First-principles data

Q: What does r²SCAN+D3(BJ)-ATM+SOC give for an atomically thin sheet of ordered InSe0.5S0.5 (space group P63mc) (thickness of 4 layers)?
A: The electron effective mass m* is 0.19 mₑ.

Task: estimate the r²SCAN+rVV10 result for PbBiO2F (space group P21/m).
Answer: electron effective mass m* 0.60 mₑ

Q: What does SCAN+rVV10 give for Br2 Cl3 In1 K4 (space group C2/m) (remark: doubtful)?
A: The electron effective mass m* is 0.69 mₑ.

Q: What does HSE06+D3(BJ) give for AuI (space group C2/m)?
A: The electron effective mass m* is 0.35 mₑ.

Q: What does hybrid DFT (HSE06) give for Mg2AgGaSe4 (space group I-42m)?
A: The electron effective mass m* is 0.17 mₑ.

Q: What does PBEsol+D3(BJ) give for Be2 Mg1 Te3 (space group Cc)?
A: The electron effective mass m* is 0.36 mₑ.

Task: estimate the BEEF-vdW result for an atomically thin sheet of ordered WS1.5Te0.5 (space group C2/m) (layer number N = 1).
Answer: electron effective mass m* 0.45 mₑ

Q: What does DFT (LDA) give for P2 Sn1 Sr2 (space group Cmc21)?
A: The electron effective mass m* is 0.30 mₑ.

Task: estimate the DFT-PBEsol result for ordered TlAl0.5Ga0.5Se2 (space group I-42m) (remark: doubtful: the gap is so narrow that the bands may be inverted).
Answer: electron effective mass m* 0.29 mₑ

Q: What does r²SCAN+D3(BJ)-ATM give for Ca5 O6 Sr1 (space group C2/m) (remark: doubtful)?
A: The electron effective mass m* is 0.56 mₑ.

Q: What does DFT (r2SCAN) give for ordered Li2TlAlSe1.5S2.5 (space group P1)?
A: The electron effective mass m* is 0.40 mₑ.

Q: What does HISS give for Ca2 Sn1 Te3 (space group P-3m1)?
A: The electron effective mass m* is 0.24 mₑ.